Simulation summary

WC predicts that tetragonal ordered Li$_3$Sb$_{0.5}$As$_{0.5}$ (P4/nmm) (2 + 2 superlattice) has an average volume per atom of 15.9 Å³/atom.
PET-MAD-S 1.6 (machine-learned potential) predicts that tetragonal niobium ruthenium silicide (NbRu$_5$Si$_4$) (P4/mmm) has an average volume per atom of 13.0 Å³/atom.